First-principles data

According to r2SCAN+rVV10, SrInAs (space group Pnma) has a rms displacement along one axis at 0 K (Sr) of 0.047 Å, a rms displacement along one axis at 0 K (In) of 0.042 Å and a rms displacement along one axis at 0 K (As) of 0.047 Å.

According to DFT (r2SCAN), CsCd(NO2)3 (space group R3) has a rms displacement along one axis at 0 K (Cs) of 0.047 Å, a rms displacement along one axis at 0 K (Cd) of 0.043 Å, a rms displacement along one axis at 0 K (N) of 0.066 Å and a rms displacement along one axis at 0 K (O) of 0.078 Å.

At the DFT (r2SCAN) level, DyGa (space group Cmcm) shows a rms displacement along one axis at 0 K (Dy) of 0.035 Å and a rms displacement along one axis at 0 K (Ga) of 0.043 Å.

According to DFT (r2SCAN), BaPr2CuO5 (space group P4/mbm) has a rms displacement along one axis at 0 K (Ba) of 0.039 Å, a rms displacement along one axis at 0 K (Pr) of 0.031 Å, a rms displacement along one axis at 0 K (Cu) of 0.038 Å and a rms displacement along one axis at 0 K (O) of 0.061 Å.

At the DFT (r2SCAN) level, Rb2LiPO4 (space group Cmc21) shows a rms displacement along one axis at 0 K (Rb) of 0.051 Å, a rms displacement along one axis at 0 K (Li) of 0.079 Å, a rms displacement along one axis at 0 K (P) of 0.045 Å and a rms displacement along one axis at 0 K (O) of 0.066 Å.

According to DFT (r2SCAN), Cd2UO5 (space group C2/c) has a rms displacement along one axis at 0 K (Cd) of 0.042 Å, a rms displacement along one axis at 0 K (U) of 0.028 Å and a rms displacement along one axis at 0 K (O) of 0.064 Å.

According to DFT (r2SCAN), GaAlO3 (space group R32) has a rms displacement along one axis at 0 K (Ga) of 0.035 Å, a rms displacement along one axis at 0 K (Al) of 0.042 Å and a rms displacement along one axis at 0 K (O) of 0.048 Å.

At the r2SCAN+U level, Mg2Ta2VO8 (space group C2/c) shows a rms displacement along one axis at 0 K (Mg) of 0.050 Å, a rms displacement along one axis at 0 K (Ta) of 0.028 Å, a rms displacement along one axis at 0 K (V) of 0.040 Å and a rms displacement along one axis at 0 K (O) of 0.054 Å.

According to DFT (r2SCAN), Cs3AuGe4 (space group Pmmn) has a rms displacement along one axis at 0 K (Cs) of 0.055 Å, a rms displacement along one axis at 0 K (Au) of 0.041 Å and a rms displacement along one axis at 0 K (Ge) of 0.051 Å.

According to DFT (r2SCAN), BaLu2O4 (space group Pnma) has a rms displacement along one axis at 0 K (Ba) of 0.034 Å, a rms displacement along one axis at 0 K (Lu) of 0.029 Å and a rms displacement along one axis at 0 K (O) of 0.056 Å.

According to DFT (r2SCAN), HfNb2C3 (space group P-3m1) has a rms displacement along one axis at 0 K (Hf) of 0.026 Å, a rms displacement along one axis at 0 K (Nb) of 0.032 Å and a rms displacement along one axis at 0 K (C) of 0.050 Å.

At the DFT (r2SCAN) level, Pb(N3)Cl (space group P21/m) shows a rms displacement along one axis at 0 K (Pb) of 0.043 Å, a rms displacement along one axis at 0 K (N) of 0.070 Å and a rms displacement along one axis at 0 K (Cl) of 0.060 Å.

At the r2SCAN+rVV10 level, BaCuS3 (space group P21) shows a rms displacement along one axis at 0 K (Ba) of 0.043 Å, a rms displacement along one axis at 0 K (Cu) of 0.051 Å and a rms displacement along one axis at 0 K (S) of 0.057 Å.

According to DFT (r2SCAN), pyrochlore Lu2Ge2O7 (space group Fd-3m) has a rms displacement along one axis at 0 K (Lu) of 0.032 Å, a rms displacement along one axis at 0 K (Ge) of 0.031 Å and a rms displacement along one axis at 0 K (O) of 0.050 Å.

According to DFT (r2SCAN), Ba2Si3O8 (space group P21) has a rms displacement along one axis at 0 K (Ba) of 0.038 Å, a rms displacement along one axis at 0 K (Si) of 0.043 Å and a rms displacement along one axis at 0 K (O) of 0.062 Å.

At the DFT (r2SCAN) level, MgHgS2 (space group P-4m2) shows a rms displacement along one axis at 0 K (Mg) of 0.061 Å, a rms displacement along one axis at 0 K (Hg) of 0.046 Å and a rms displacement along one axis at 0 K (S) of 0.055 Å.

According to DFT (r2SCAN), NbP2 (space group C2/m) has a rms displacement along one axis at 0 K (Nb) of 0.030 Å and a rms displacement along one axis at 0 K (P) of 0.045 Å.

At the r2SCAN+U level, LaMnF5 (space group C2/c) shows a rms displacement along one axis at 0 K (La) of 0.035 Å, a rms displacement along one axis at 0 K (Mn) of 0.044 Å and a rms displacement along one axis at 0 K (F) of 0.077 Å.

At the DFT (r2SCAN) level, Ba4RhO6 (space group R-3c) shows a rms displacement along one axis at 0 K (Ba) of 0.037 Å, a rms displacement along one axis at 0 K (Rh) of 0.032 Å and a rms displacement along one axis at 0 K (O) of 0.061 Å.

According to DFT (r2SCAN), Sr6Cr9O2S22 (space group R-3) has a rms displacement along one axis at 0 K (Sr) of 0.051 Å, a rms displacement along one axis at 0 K (Cr) of 0.046 Å, a rms displacement along one axis at 0 K (O) of 0.066 Å and a rms displacement along one axis at 0 K (S) of 0.055 Å.

At the DFT (r2SCAN) level, LaSiF7 (space group P21/c) shows a rms displacement along one axis at 0 K (La) of 0.034 Å, a rms displacement along one axis at 0 K (Si) of 0.042 Å and a rms displacement along one axis at 0 K (F) of 0.065 Å.

According to DFT (r2SCAN), CuGeO3 (space group R-3) has a rms displacement along one axis at 0 K (Cu) of 0.042 Å, a rms displacement along one axis at 0 K (Ge) of 0.037 Å and a rms displacement along one axis at 0 K (O) of 0.060 Å.

At the r2SCAN+rVV10 level, Ba4Au2AsP (space group P2/m) shows a rms displacement along one axis at 0 K (Ba) of 0.042 Å, a rms displacement along one axis at 0 K (Au) of 0.045 Å, a rms displacement along one axis at 0 K (As) of 0.049 Å and a rms displacement along one axis at 0 K (P) of 0.059 Å.

According to r2SCAN+U, FeS2O6 (space group P-1) has a rms displacement along one axis at 0 K (Fe) of 0.046 Å, a rms displacement along one axis at 0 K (S) of 0.048 Å and a rms displacement along one axis at 0 K (O) of 0.066 Å.

At the DFT (r2SCAN) level, SrGa4O7 (space group C2/c) shows a rms displacement along one axis at 0 K (Sr) of 0.042 Å, a rms displacement along one axis at 0 K (Ga) of 0.038 Å and a rms displacement along one axis at 0 K (O) of 0.059 Å.

At the r2SCAN+U level, Ni2FeSbO6 (space group R3) shows a rms displacement along one axis at 0 K (Ni) of 0.038 Å, a rms displacement along one axis at 0 K (Fe) of 0.038 Å, a rms displacement along one axis at 0 K (Sb) of 0.028 Å and a rms displacement along one axis at 0 K (O) of 0.052 Å.

According to DFT (r2SCAN), Ba4ZrO6 (space group R-3c) has a rms displacement along one axis at 0 K (Ba) of 0.039 Å, a rms displacement along one axis at 0 K (Zr) of 0.034 Å and a rms displacement along one axis at 0 K (O) of 0.064 Å.

According to r2SCAN+rVV10, CaC2O4·3H2O (space group P-1) has a rms displacement along one axis at 0 K (Ca) of 0.051 Å, a rms displacement along one axis at 0 K (H) of 0.142 Å, a rms displacement along one axis at 0 K (C) of 0.058 Å and a rms displacement along one axis at 0 K (O) of 0.073 Å.

According to DFT (r2SCAN), ZrNi2Al5 (space group I4/mmm) has a rms displacement along one axis at 0 K (Zr) of 0.032 Å, a rms displacement along one axis at 0 K (Ni) of 0.042 Å and a rms displacement along one axis at 0 K (Al) of 0.050 Å.

According to r2SCAN+rVV10, Cu2SO4 (space group Fddd) has a rms displacement along one axis at 0 K (Cu) of 0.053 Å, a rms displacement along one axis at 0 K (S) of 0.043 Å and a rms displacement along one axis at 0 K (O) of 0.065 Å.

According to r2SCAN+rVV10, Ba3Al2P4 (space group C2/c) has a rms displacement along one axis at 0 K (Ba) of 0.042 Å, a rms displacement along one axis at 0 K (Al) of 0.052 Å and a rms displacement along one axis at 0 K (P) of 0.053 Å.

According to DFT (r2SCAN), monoclinic YO(OH) has a rms displacement along one axis at 0 K (Y) of 0.034 Å, a rms displacement along one axis at 0 K (O) of 0.058 Å and a rms displacement along one axis at 0 K (H) of 0.167 Å.